Q: What does HSE06 on r²SCAN geometries give for an O atom (bonded to 2 In and 1 Zn; 3.35 Å from the defect) at interstitial H (charge +1; as a hydroxyl; nearest metals Zn at 2.4 Å, Zn at 2.5 Å, In at 2.6 Å, Zn at 2.6 Å and Zn at 3.0 Å) in amorphous In-Zn-O with In:Zn = 2:1 (remark: such values missed their lab check; a learned potential made the glass)?
A: The oxygen-17 quadrupolar coupling C_Q is 4.87 MHz.

Task: estimate the DFT-HSE06 result for Al on Ga's site with added H near the interface of amorphous SiO2 on β-Ga2O3(-201) (2.5 Å into the β-Ga2O3 from interface 1) (remark: one site in one model; includes a wider rearrangement of the stack; its depth differs with its charge; not checked against measurements).
Answer: binding energy (positive if bound) relative to interstitial H 5.2 Å into the β-Ga2O3 (Fermi level at the VBM of β-Ga2O3) -0.40 eV

Task: estimate the RPBE on rescaled rev-vdW-DF2 geometries result for one Ta atom filling a single Co vacancy 1.9 Å beneath the Co/Si-terminated (110) facet of CoSi2 (Ta relaxes off the site) (remark: the same calculation in rev-vdW-DF2 missed its lab check on pure metals; metastable, as the impurity lies lower away from the site; reference state: metastable, as the impurity lies lower away from the site).
Answer: energy of the impurity at this site relative to the same kind of site 3.8 Å deep (negative means more stable here) -0.49 eV

Q: What does DFT-r2SCAN give for a Ga atom (bonded to 4 O at 1.83 to 1.86 Å) in amorphous In-Ga-Zn oxide (In:Ga:Zn = 1:3:2) (defect-free, quenched sample 6) (remark: such values missed their lab check; a learned potential made the glass)?
A: The ⁷¹Ga quadrupolar coupling constant C_Q is 6.9 MHz and the asymmetry ηQ of the quadrupole coupling tensor is 0.26.

Task: estimate the rev-vdW-DF2 result for the reaction SiH2I2* → SiH2I* + I* on Si-terminated Mo3Si(110) precovered with 17.0 O per nm² (1.35 nm² cell) (remark: this method missed its lab check on clean surfaces' barriers; the layer has a lower arrangement that the search missed; the surface itself rearranges; counts from the reactant's rearranged layer; the top may be too high, as its layer is in a higher form than the reactant's; the search may have missed a lower arrangement of the layer; may include a further rebuilding of the surface; only an estimate, as no saddle converged; it binds differently on the clean surface).
Answer: difference in gas-referenced transition-state energy between the covered and clean surfaces (covered − clean) 1.81 eV

Q: What does r²SCAN with HSE06 band edges give for Re substituting for Zr in ordered Hf0.5Zr0.5O2 (Cmmm) (in the growth that favours it most, with chemical potentials relative to the elements of 0 eV for Re and -6.31 eV for Zr) (remark: the host itself is unstable; the chemical potentials are unsure; not checked against measurements)?
A: The formation energy at the VBM for charge state +3 is -5.68 eV, the formation energy at the VBM for charge state +2 is -3.98 eV, the formation energy at the VBM for charge state +1 is -1.80 eV, the formation energy at the VBM for charge state 0 is 0.68 eV, the formation energy at the VBM for charge state -1 is 4.86 eV and the formation energy at the VBM for charge state -2 is 9.49 eV.

Task: estimate the DFT-HSE06 result for oxygen vacancy with incorporated hydrogen near the interface between amorphous HfO2 and the amorphous Al2O3 beneath it (1.9 Å into the amorphous HfO2 from interface 1) (remark: one site in one model).
Answer: net spin magnetic moment in charge state +1 0.00 Bohr magnetons, shortest bond length of the H atom, to Hf, charge state +1 2.081 Å and IAO partial charge on H (charge state +1) -0.35 e

Q: What does r²SCAN-D4//ωB97X-D3(BJ) give for the gas-phase dissociation BMe3(thf) → BMe2(thf) + CH3 (thf: tetrahydrofuran) (remark: not checked against measurements)?
A: The bond strength (BDE, 0 K) is 3.85 eV.

Task: estimate the r²SCAN+rVV10 result for cubic zinc-blende ZnO with Y substituted on 12.5% of the cation sites and 6.25% of the cation sites left vacant for charge compensation (stress-free, one quasi-random Zn39Y6O48 cell).
Answer: volume per cation 23.61 Å³

Task: estimate the DFT-r2SCAN result for self-trapped holes (a peroxide at charge +2) in amorphous Ga-Zn oxide (Ga:Zn = 1:1) (mean over sites at the top of the valence band, Fermi level at the conduction band minimum, against the perfect film) (remark: a learned potential made the glass; not checked against measurements, and a related check on crystals missed).
Answer: E_f (q = +2) 3.91 eV

Task: estimate the ωB97M-V/SMD//B3LYP-D4 result for the aqueous-solution reaction H3PO4 + Ga(OH)2(OGaCl2(H2O))(H2O) ⇌ P(O)(OH)2(OGaCl2(H2O)) + Ga(OH)3(H2O), read left to right (undissociated molecules at 1 mol/L in pure water, no explicit solvent) (remark: checked against only a few measurements).
Answer: reaction free energy at 25 °C 9.3 kJ mol⁻¹ and reaction energy (electronic, no ZPE or thermal corrections) 10.9 kJ mol⁻¹

Q: What does HISS give for oxygen vacancy near the interface of silicon (001) with HfO2 (6.5 Å into the amorphous HfO2 from interface 1, the upper (001) face of Si against HfO2, total charge 0, reaction: the O vacancy + H2 → 2 H on its cations) (remark: one path at one site in one model; the H2 is bound to the site; a doubtful saddle; no saddle lies above both ends; not checked against measurements)?
A: The ETS − E(site⁰) − E(H2, gas) is 0.77 eV.

Task: estimate the transition-state theory with Eckart tunneling on ωB97M-V//ωB97X-D3(BJ) result for the gas-phase reaction between Sn(CH3)4 and SiF2 yielding the insertion product Sn(SiF2CH3)(CH3)3 (remark: this method missed its lab check on rates; may be far slower at low pressure).
Answer: decadic logarithm of the reaction rate constant in cm³ per molecule per second at 100 °C in the high-pressure limit -26.7, decadic logarithm of the reaction rate constant in cm³ per molecule per second at 200 °C in the high-pressure limit -24.0, decadic logarithm of the reaction rate constant in cm³ per molecule per second at 300 °C in the high-pressure limit -22.3 and decadic logarithm of the reaction rate constant in cm³ per molecule per second at 400 °C in the high-pressure limit -21.0

Q: What does rev-vdW-DF2 give for CH3Br adsorbed on Si-terminated ZrSi2(021) (axes c < a < b) (remark: this method missed its lab check)?
A: The adsorption energy (negative values indicate binding) is -0.59 eV and the formation energy referenced to gas-phase CH4, HBr and H2 is 0.17 eV.

Task: estimate the r²SCAN+rVV10 result for a rearranged form of bare C54-TiSi2(001), after adsorbing 5.1 O per nm² (1.57 nm² cell) (remark: a rebuilt layer, which a real surface needn't reach).
Answer: mean Bader charge before modification of surface Si bonded to 1 O of the added atoms -0.61 e, mean QTAIM (Bader) atomic charge of surface Si in the modified surface, 1 added O attached 0.24 e, mean length of the intact back bonds to Si, Ti before the modification (surface Si bonded to 1 O of the added atoms) 2.544 Å and mean length of the intact back bonds to Si, Ti after the modification (surface Si bonded to 1 O of the added atoms) 2.576 Å

Q: What does HSE06 on r²SCAN geometries give for a Ga atom (bonded to 4 O; 2.60 Å from the defect) at interstitial H (charge -1; as a hydroxyl; nearest metals Ga at 2.3 Å, Zn at 2.6 Å, Ga at 2.6 Å, In at 2.8 Å and Zn at 2.9 Å) in amorphous phase of In-Ga-Zn-O with 1:4:1 cation stoichiometry (remark: such values missed their lab check; a learned potential made the glass; metals trap two of the electrons, and in HSE06 such forms are almost never as stable as charge +1; includes a lasting rearrangement of the glass)?
A: The ⁷¹Ga quadrupolar coupling constant C_Q is -21.1 MHz.

Task: estimate the DFT-r2SCAN result for the 13 O atoms (those within 4 Å of the defect) at an O vacancy (charge 0; the missing O was bonded to 3 Ga; nearest metals Ga at 1.5 Å, Ga at 1.8 Å, Ga at 2.4 Å, Ga at 2.9 Å and In at 3.6 Å) in amorphous In-Ga oxide (In:Ga = 1:5) (remark: not checked against measurements; a learned potential made the glass).
Answer: site-averaged initial-state O 1s CLBE shift relative to the same sites without the defect 0.02 eV

Q: What does binary-encounter-Bethe (BEB) theory on G0W0 levels//ωB97X-D3(BJ) give for gaseous HfOCl (name: chlorooxohafnium) (remark: not checked against measurements)?
A: The total EI cross section (50 eV) is 9.70 Å², the total EI cross section (70 eV) is 10.1 Å², the total EI cross section (100 eV) is 9.72 Å², the total EI cross section (200 eV) is 7.68 Å², the total EI cross section (500 eV) is 4.51 Å² and the total EI cross section (1000 eV) is 2.73 Å².

Q: What does RPBE give for the Sb monomer at an A step (square microfacet) on Re(0001) (remark: not checked against measurements)?
A: The E_ads(step foot) relative to the gas-phase atom (negative = exothermic) is -4.659 eV.

Task: estimate the DFT-HSE06 result for Pd substituting for B in zinc-blende boron monophosphide (remark: a charge may not be stable).
Answer: q_max (stable charge states) 2 e

Task: estimate the DFT-r2SCAN result for one Br atom captured by the Si monovacancy in cubic trinickel silicide (Pm-3m) (Br next to 12 Ni).
Answer: minimum Br-Ni distance 2.54 Å and off-center displacement of Br from the vacancy at the nearest ideal Si site 0.00 Å

Q: What does RPBE give for a 6-atom Nb cluster on bare TaC(100) (unreacted with the surface) (remark: the same calculation in r2SCAN+rVV10 missed its lab check; the program warned about an electronic state)?
A: The relative energy of the upright or heaped isomer with respect to the flat-lying isomer is 0.97 eV.

Task: estimate the r²SCAN+rVV10 result for the reaction B2H6 → H* + B2H5* (dissociative adsorption) on clean Ta(110) (1.23 nm² cell) (remark: not checked against measurements; other bonds change too).
Answer: E_rxn (product vs. separated reactants) -5.25 eV

Task: estimate the DFT-HSE06 result for a pair made of Ge substituting for Zr and Nb substituting for Zr in monoclinic zirconium(IV) oxide (charge 0, spin 1/2, about C1 symmetry, nucleus: O with 3 Zr at 2.10 to 2.22 Å, 2.42 Å from the atom with the most spin) (remark: this charge is never the stable one).
Answer: ¹⁷O A_iso -39.7 MHz, ¹⁷O dipolar hyperfine coupling T (A∥ = a_iso + 2T) -8.97 MHz, ¹⁷O quadrupole coupling constant -0.89 MHz, asymmetry of the EFG tensor 0.58, spin density integrated over the atom's Voronoi cell 0.066 electrons and s-projected spin magnetization within the atom's PAW sphere 0.005 electrons

Q: What does HSE06-D3(BJ) on r²SCAN+rVV10 geometries give for a bilayer of SnSSe (S-Sn-Se from the bottom) in AbC CaB stacking (sites lettered from the bottom, anions in capitals) (remark: not checked against measurements)?
A: The potential step ΔV (upper minus lower vacuum) is 651.8 mV.

Q: What does DFT-r2SCAN give for Li migration by the vacancy mechanism in VN (P-6m2) (on V's site, paired with a vacancy of V) (remark: not checked against measurements; a structure wasn't relaxed in its final electronic state; activation energies built on it missed their lab check)?
A: The migration barrier within the (001) plane is 2.05 eV, the upper bound on the migration barrier for three-dimensional diffusion is 3.20 eV and the highest transition-state energy among the impurity hops, referenced to the ground-state impurity–vacancy complex is 0.49 eV.

Task: estimate the HSEsol result for a pair made of Mg substituting for Si and Na at an interstitial site in alpha-quartz silicon(IV) oxide (in its lowest form at each charge) (remark: depends on the cell's size; not checked against measurements).
Answer: defect relaxation volume for q = 0 36.9 Å³

Task: estimate the RPBE on r²SCAN+rVV10 geometries result for the Ru/o-HfO2/Ru stack in short circuit ((111)-oriented Pca2_1 film, (0001)-oriented metal) (6 cation planes thick, hcp Ru strained to fit the film, abrupt single-domain model, polarization counted from cubic fluorite, with 1/2 O added and 1/2 H added for each outermost cation at its top interface) (remark: not checked against measurements; such voltages were far off in lab checks, mostly with the wrong sign).
Answer: built-in bias Vbi (TE minus BE electron barrier, D = 0) 0.20 V

Q: What does DFT-r2SCAN give for C diffusion along the Σ9 (221)[1-10] symmetric tilt grain boundary in fcc Ir (remark: this method missed its lab check)?
A: The energy of the segregated solute minus that at its most stable site in bulk Ir is -1.74 eV.

Task: estimate the DFT-r2SCAN result for a pair made of S on a lattice site and Sb on a lattice site in diamond cubic elemental silicon (Fd-3m) (in its lowest form at each charge).
Answer: minimum eigenvalue of the elastic dipole tensor P(q = +1), electron chemical potential at the VBM (positive for a defect that expands the host) 2.2 eV, middle of the three eigenvalues of the elastic dipole P, charge state q = +1, Fermi level pinned at the VBM, P > 0 for expansion 2.2 eV and maximum principal elastic dipole, charge +1, EF − E_VBM = 0 (positive for expansion) 15.7 eV

Q: What does r²SCAN on HSE06 geometries give for a pair made of Mn substituting for Ga and a Ga-site vacancy in wurtzite gallium mononitride (P63mc) (charge -2, spin 3/2, about Cs symmetry, nucleus: Ga with 4 N at 1.85 to 1.98 Å, 3.17 Å from the atom with the most spin, mean of 2 alike) (remark: may be spin-contaminated; the isotropic part lacks core polarization; in a test radical the isotropic part was over 25% off the all-electron value)?
A: The gallium-69 contact hyperfine constant is 25.0 MHz and the ⁶⁹Ga anisotropic hyperfine parameter b (A∥ = a + 2b) is 1.45 MHz.

Task: estimate the DFT-HSE06 result for vanadium substituting for B in c-boron nitride (net spin 2 μB at charge 0 and 3 μB at charge -1).
Answer: ΔQ in the one-dimensional configuration coordinate diagram (0/-1) 0.71 amu^½ Å and ΔR_max between charge states 0 and -1 0.09 Å